Computed values

Q: What does PBE+D3(BJ) give for a 2D sheet of InSbSeTe2 (R3m) (1-layer)?
A: The theoretical E_g (direct) is 0.921 eV.

Q: What does revPBE give for the (001) surface of rutile VO2 (P42/mnm) (4.2 Å film) (remark: doubtful: it includes the strain energy of another functional's geometry)?
A: The surface energy σ is 1.37 J/m².

Task: estimate the DFT-r2SCAN result for a (11-20)-oriented FeCo2 surface (P-6m2) (thickness t = 4.9 Å).
Answer: work function 4.37 eV

Task: estimate the PBE+D4 result for a (11-20)-oriented GaAlAs2 surface (P3m1) (thickness t = 8.0 Å).
Answer: ionisation energy 5.34 eV

Task: estimate the DFT-PBE result for a sheet of HfZrSn2S4Se4.
Answer: a-axis length 3.731 Å, lattice parameter b 6.600 Å, average nearest-neighbor distance 2.600 Å, separation of the outermost nuclei along the surface normal 3.228 Å, mean Hf–neighbor distance (6 nearest neighbors) 2.638 Å and mean Zr–neighbor distance (6 nearest neighbors) 2.656 Å

Task: estimate the DFT-PBEsol result for ScZnAlO4 (R3m).
Answer: a-axis length 3.214 Å, unit cell dimension c 25.23 Å, D_calc 4.444 g cm⁻³, average nearest-neighbor distance 1.924 Å and smallest interatomic separation 1.856 Å

Q: What does DFT-PBE give for a (100)-oriented LiBeAs surface (P4/nmm) (thickness t = 11.3 Å)?
A: The theoretical band gap E_g is 1.22 eV.

Task: estimate the DFT (LDA) result for RbKNiF6 (F-43m).
Answer: CBM effective mass 2.30 m₀

Task: estimate the DFT-PBEsol result for a (100)-oriented MnFeNi2 surface (I-4m2) (thickness t = 5.3 Å).
Answer: DOS within ~0.2 eV of E_F 1.052 states/eV per atom, spin polarisation of the electronic states near the Fermi level -46.23 % and largest single-site spin moment (m_max) 3.931 Bohr magnetons

Q: What does DFT-PBEsol give for InAlO3 (R3c)?
A: The elastic constant C33 is 250.9 GPa, the elastic constant C44 is 93.61 GPa, the maximum zone-centre vibrational frequency of the computational cell is 676.4 cm-1, the VRH Poisson's ratio is 0.263, the speed of sound (longitudinal, polycrystalline) is 7.164 km s⁻¹ and the polycrystalline transverse sound velocity is 4.061 km s⁻¹.

Task: estimate the PET-OMat-S (machine-learned potential) result for a neutral selenium vacancy (next to 2 Sn and 1 Ti) in TiSnSe2Te2 (Pm) (24-atom supercell, elemental reference states) (remark: doubtful: it includes the strain energy of another functional's geometry).
Answer: formation energy E_f 0.89 eV

Task: estimate the DFT-HSE06 result for a sheet of Hf4S3Se5.
Answer: theoretical band gap E_g 1.43 eV

Q: What does B3LYP give for a neutral iodine vacancy in Cs2MnNiI6 (P-3m1) (cell size N_atoms = 30) (remark: doubtful)?
A: The theoretical largest E_g near the Fermi energy is 1.309 eV.

Task: estimate the RPBE result for a (11-20)-oriented Ge2SiC surface (P3m1) (thickness t = 3.6 Å) (remark: doubtful: the gap is so narrow that the bands may be crossed or inverted).
Answer: theoretical band gap E_g 0.06 eV

Q: What does DFT-PBE give for a (100)-oriented tetragonal SrHfO3 surface (thickness t = 11.6 Å)?
A: The CBM depth below vacuum is 2.19 eV.

Task: estimate the DFT-PBE result for ScIn2GaO6 (P-6m2) (remark: without LO-TO splitting).
Answer: highest-frequency Γ mode without LO–TO splitting 621 cm-1